Computed values

According to r2SCAN+D3(BJ)-ATM, Sc2AgP2O (C2/m, no. 12) has a mean density of states in a window of roughly ±0.4 eV centred on E_F of 0.086 states/eV per atom.
According to AM05, Y3Au2Zn (P4/mmm) has a mean density of states in a window of roughly ±0.4 eV centred on E_F of 0.739 states/eV per atom.
According to WC, GaBAsSb (P3m1, no. 156) (remark: doubtful) has a mean density of states in a window of roughly ±0.4 eV centred on E_F of 0.141 states/eV per atom.
According to DFT (PBEsol), Cs2ZnCl4F (P4/mmm, no. 123) has a mean density of states in a window of roughly ±0.4 eV centred on E_F of 1.453 states/eV per atom, a C11 of 7.87 GPa, a C12 of 15.38 GPa, a C13 of 16.29 GPa, a C33 of 33.98 GPa and a C44 of 15.74 GPa.
At the r2SCAN meta-GGA level, mercury telluride (HgTe) (C222, no. 21) shows a mean density of states in a window of roughly ±0.4 eV centred on E_F of 0.058 states/eV per atom.
At the DFT (PBEsol) level, the La-Cd compound La3Cd2 (I4/mmm, no. 139) shows a mean density of states in a window of roughly ±0.4 eV centred on E_F of 1.068 states/eV per atom and a maximum zone-centre vibrational frequency of the computational cell of 122.1 cm-1.
At the HISS level, the Au-Ag compound AuAg2 (C2/m, no. 12) shows a mean density of states in a window of roughly ±0.4 eV centred on E_F of 0.212 states/eV per atom.
At the SCAN level, the Sc-Mo-Al compound Sc2MoAl3 (R-3m, no. 166) shows a mean density of states in a window of roughly ±0.4 eV centred on E_F of 0.680 states/eV per atom.
At the HSE12 level, LaNi4Ge (Cmmm) shows a mean density of states in a window of roughly ±0.4 eV centred on E_F of 0.370 states/eV per atom.
At the DFT (PBEsol) level, the La-Cu-Ni compound La3CuNi (Cmcm, no. 63) shows a mean density of states in a window of roughly ±0.4 eV centred on E_F of 1.134 states/eV per atom and a maximum zone-centre vibrational frequency of the computational cell of 125.4 cm-1.
At the DFT-LDA level, cadmium oxide (CdO) (Fm-3m, no. 225) shows a mean density of states in a window of roughly ±0.4 eV centred on E_F of 0.309 states/eV per atom.
According to DFT-LDA, the Nb-Os compound Nb11Os (Immm, no. 71) (under 3 GPa pressure) has a mean density of states in a window of roughly ±0.4 eV centred on E_F of 1.095 states/eV per atom.